A sheet of Pd2SeTe (on the lattice of Mn2SeTe) was studied in GGA-PBEsol (remark: doubtful), where its work function equals 5.0 eV.
Within GGA-PBE, a 2D form of CoMoS2Se2 (uniaxial ΔL/L0 = +3% along the in-plane direction orthogonal to a shortest lattice vector) is found to have a work function of 4.9 eV.
Within WC, a sheet of TaSe2 is found to have a work function of 4.9 eV.
Within r²SCAN, a 2D form of niobium selenide NbSe2 (biaxial strain ε∥ = -2.4%) is found to have a work function of 5.6 eV.
Within WC, a 2D form of VOBr is found to have a work function of 5.0 eV.
Within GGA-PBE, a 2D form of tungsten telluride WTe2 is found to have a work function of 4.0 eV.
A sheet of TiPtS2Te2 was studied in r²SCAN (remark: doubtful), where its work function equals 4.5 eV.
Within GGA-PBEsol, a sheet of ZrPb3S8 (remark: doubtful) is found to have a work function of 6.6 eV.
A 2D form of tantalum tin sulfide TaSnS4 was studied in GGA-PBEsol, where its work function equals 5.5 eV.
A sheet of Re3Se5Te was studied in GGA-PBEsol (remark: doubtful), where its work function equals 3.9 eV.
A sheet of TaPtS3Se (+2% biaxial strain in its plane) was studied in GGA-PBEsol, where its work function equals 5.0 eV.
A 2D form of hafnium vanadium selenide HfVSe4 was studied in MS2, where its work function equals 5.6 eV.
Within r²SCAN, a sheet of HfWSe4 is found to have a work function of 4.9 eV.
A 2D form of GeSb2SeTe3 (biaxial strain ε∥ = +3%) was studied in revPBE (remark: doubtful), where its work function equals 5.2 eV.
Within HSE06, a 2D form of SnSeTe (in the MoSeTe lattice) (remark: doubtful: this k-mesh is coarse for a metal) is found to have a work function of 5.8 eV.
Within GGA-PBEsol, a 2D form of gallium telluride Ga2Te3 is found to have a work function of 5.1 eV.
A sheet of VPtS2Se2 was studied in HSE06 (remark: doubtful: this k-mesh is coarse for a metal), where its work function equals 6.1 eV.
Within r²SCAN, a 2D form of niobium tungsten selenide NbWSe4 (in the NbWS4 lattice) is found to have a work function of 5.5 eV.
Within r2SCAN+D3(BJ)-ATM, a 2D form of zirconium titanium telluride ZrTiTe4 is found to have a work function of 4.9 eV.
Within GGA-PBE, a 2D form of molybdenum sulfide MoS2 is found to have a work function of 5.1 eV.
Within LDA, a 2D form of zirconium tin telluride ZrSnTe4 (uniaxial strain εxx = +0.8%, x ∥ shortest lattice vector) is found to have a work function of 5.4 eV.
Within GGA-PBEsol, a sheet of GaSbTe3 (remark: doubtful) is found to have a work function of 4.6 eV.
Within GGA-PBEsol, a 2D form of HfTaSSe3 (biaxial strain ε∥ = -0.8%) (remark: doubtful) is found to have a work function of 5.0 eV.
Within GGA-PBEsol, a 2D form of GeBiGaTe4 (remark: doubtful) is found to have a work function of 4.8 eV.
A 2D form of SnZrSe2Te2 (biaxial strain ε∥ = +2.4%) was studied in MS2, where its work function equals 5.8 eV.
A 2D form of chromium molybdenum oxide CrMoO6 (in the WMoO6 lattice) was studied in GGA-PBE (remark: doubtful), where its work function equals 8.1 eV.
Within GGA-PBEsol, a 2D form of HfSnSe2Te2 (uniaxial ΔL/L0 = +1% along the in-plane direction orthogonal to a shortest lattice vector) (remark: doubtful) is found to have a work function of 5.5 eV.
A sheet of HgGeTe2 was studied in LDA (remark: doubtful), where its work function equals 5.2 eV.
A 2D form of vanadium tin sulfide VSnS4 (in the NbSnS4 lattice) was studied in r²SCAN, where its work function equals 6.6 eV.
Within GGA-PBEsol, a 2D form of HfSnS2Te2 (uniaxial ΔL/L0 = -3% along the in-plane direction orthogonal to a shortest lattice vector) (remark: doubtful) is found to have a work function of 5.3 eV.
A sheet of GeBi2Se2Te2 was studied in PW91 (remark: doubtful), where its work function equals 4.6 eV.
A 2D form of copper selenide CuSe (in the FeSe lattice) was studied in LDA, where its work function equals 5.9 eV.